DFT results

| crystal | system | theory | remark | C_Q (e²qQ/h) of ⁷¹Ga [MHz] |
|---|---|---|---|---|
| amorphous phase of InGaZnO₄ (270 K/ps quench) | Ga atom (bonded to 4 O; 3.58 Å from the defect) at an O vacancy holding one H (charge +1; as H on metal; the missing O was bonded to 1 In, 1 Ga and 1 Zn; nearest metals Ga at 2.0 Å, In at 2.1 Å, Zn at 2.7 Å, In at 3.1 Å and Ga at 3.4 Å) | LAK on r²SCAN geometries | such values missed their lab check; a learned potential made the glass | 11.9 |